{"formula": "orthorhombic Y₁₂Ni₅Pd₂", "sg": "Imm2", "xc": "r2SCAN", "volume [Å³ per atom]": 23.9}
{"formula": "tetragonal LuYZr₂N₄", "sg": "P4/mmm", "xc": "r2SCAN", "bulk modulus [GPa]": 220}
{"formula": "tetragonal Cs₂Tl₃I₇", "sg": "P4/mmm", "xc": "HSE06", "calculated least direct gap [eV]": 2.22}
{"formula": "orthorhombic Cs₂RhF₇", "sg": "Fmmm", "xc": "r2SCAN", "formation energy [eV per atom]": -2.16}
{"formula": "Li2CrO4", "sg": "Fddd", "xc": "PBE", "magnetic moment [μB per atom]": 0.00}
{"formula": "orthorhombic RbK₂AuSi₄", "sg": "Pmmn", "xc": "HSE06", "calculated least direct gap [eV]": 1.52}
{"formula": "MgIr5B3", "sg": "Imm2", "xc": "r2SCAN", "volume [Å³ per atom]": 12.6}
{"formula": "monoclinic V₅F₁₂", "sg": "P2", "case": "transition: Curie", "xc": "r2SCAN+U fit to orders, mean field", "mean-field Curie temperature by the fit to orders [K]": 336}
{"formula": "monoclinic TiTa₄C₅", "sg": "C2/m", "xc": "r2SCAN+rVV10", "formation energy [eV per atom]": -0.82}
{"formula": "Ca2BeN2", "sg": "I4/mmm", "xc": "DD-RSH-CAM", "calculated excess of the least direct gap over the band gap by DD-RSH-CAM [eV]": 0.08}
{"formula": "orthorhombic WRe₂O₆", "sg": "Pbcn", "xc": "r2SCAN", "volume [Å³ per atom]": 10.6}
{"formula": "Mn2CrO4", "sg": "Fd-3m", "case": "double counting: following, kelvin: 600", "xc": "PBEsol+DMFT at 600 K with no U on the anions, paramagnetic", "paramagnet's gap by DMFT [eV]": 0.8, "paramagnet's largest lasting local moment along one axis by DMFT [μB]": 4.7, "largest instantaneous local moment along one axis by DMFT [μB]": 4.74}
{"formula": "tetragonal Th₂Te", "sg": "P4/nmm", "xc": "the learned potential PET-MAD, at its own relaxed structure and not DFT's", "volume, as a learned potential alone relaxes it [Å³ per atom]": 30.36, "formation energy, as a learned potential alone relaxes it [eV per atom]": -0.819, "energy above rivals, as a learned potential alone relaxes it [meV per atom]": 49}
{"formula": "monoclinic Na₂WTcO₆", "sg": "P2₁/c", "xc": "r2SCAN", "density [g/cm³]": 6.24, "energy above competing phases [meV/atom]": 33, "cohesive energy [eV/atom]": 5.45, "states at Fermi level [per eV per atom]": 0.10}
{"formula": "trigonal Be₂FeN₂", "sg": "P3̄m1", "xc": "r2SCAN", "density [g/cm³]": 4.47, "energy above competing phases [meV/atom]": 161, "cohesive energy [eV/atom]": 5.06}
{"formula": "orthorhombic Li₉Ni₂O₄F₅", "sg": "Immm", "xc": "r2SCAN+rVV10", "density [g/cm³]": 3.32, "energy above competing phases [meV/atom]": 10, "cohesive energy [eV/atom]": 4.45}